DFT results

[r2SCAN on HSE06 geometries] 4H-silicon carbide, As-vacancy pair (AsSi–VC), 4H polytype, charge +2, spin 1/2, on the hexagonal site of C and the hexagonal site of Si, about C3v symmetry, nucleus: C with 3 Si at 1.89 to 1.90 Å and 1 As at 1.95 Å, 1.95 Å from the atom with the most spin, mean of 3 alike (remark: in a test radical the isotropic part was over 25% off the all-electron value): carbon-13 contact hyperfine coupling = 18.9 MHz, anisotropic ¹³C HFC A_aniso (A∥ = A_iso + 2A_aniso) = 5.39 MHz